Calculated properties

| Formula | System | Method | Remark | Result |
|---|---|---|---|---|
| tetragonal (P42/nmc) HfO2 with Ca on 6.25% of the cation sites and Mo on 6.25% of the cation sites | stress-free, one quasi-random Hf28Ca2Mo2O64 cell | r2SCAN+rVV10 | the tetragonal cell is distorted, and is tetragonal only on average; the cell is held, and may deform if free | mean BEC of Ca 2.55 e; mean BEC of Hf 5.28 e; mean BEC of Mo 5.92 e; mean BEC of O -2.57 e |
| gas-phase dissociative ionization e⁻ + Zr(MeCp)2Me → Zr(MeCp)Me + MeCp⁺ + 2 e⁻ | - | PBE0-D3(BJ)//ωB97X-D3(BJ) | not checked against measurements; a ground state's spin is unsure | thermochemical threshold at 0 K 12.46 eV |
| Mn impurity at the Σ7 (321)[-111] symmetric tilt grain boundary of face-centered cubic Cu | one segregated atom for every 0.96 nm² of boundary | DFT-r2SCAN | not checked against measurements | free-surface segregation energy, ΔE_seg^FS, relative to substitutional solute in bulk Cu, with the solute where cleavage leaves it (negative = segregation favored) -0.15 eV |
| reduced-density amorphous InGaZnO4 (ρ = 4.75 g cm⁻³) | O atom (of a hydroxyl; neighbours Zn at 2.07 Å (which has 5 O), In at 2.09 Å (4 O); H at 0.968 Å; 0.97 Å from the defect) at an O vacancy holding two H (charge +2; as one H on metal and a hydroxyl; the missing O was bonded to 2 In, 1 Ga and 1 Zn; nearest metals Zn at 2.0 Å, Ga at 2.1 Å, In at 2.6 Å, In at 2.7 Å and Ga at 3.3 Å) | LAK ΔSCF on r2SCAN geometries | a learned potential made the glass; without the cell's charged background, about 0.2 eV higher per unit of positive charge | O 1s BE shift vs. mean O BE of the defect-free film 2.02 eV |